Calculated properties

| crystal | theory | result |
|---|---|---|
| tetragonal SnO₂(100) with a tetragonal AgInS₂(110) overlayer | r2SCAN+rVV10 | work per unit area to separate the interface into two free surfaces 0.695 J m⁻²; shortest interatomic distance across the interface 2.12 Å; interface dipole -0.393 eV |
| hexagonal C(0001) with a β-W(111) overlayer | r2SCAN+rVV10 | work per unit area to separate the interface into two free surfaces 1.27 J m⁻²; shortest interatomic distance across the interface 2.32 Å; contact potential Vc -0.0646 eV |